Simulation summary

Task: estimate the DFT (r2SCAN) result for a Zn atom (bonded to 4 O; 3.69 Å from the defect) at interstitial H (charge +1; as a hydroxyl; nearest metals In at 2.6 Å, Ga at 2.6 Å, In at 2.7 Å, In at 3.1 Å and In at 3.2 Å) in amorphous In-Ga-Zn oxide (In:Ga:Zn = 2:1:3) (remark: such values missed their lab check; a learned potential made the glass; includes a lasting rearrangement of the glass).
Answer: quadrupole coupling C_Q of ⁶⁷Zn 27.5 MHz and field-gradient asymmetry η 0.43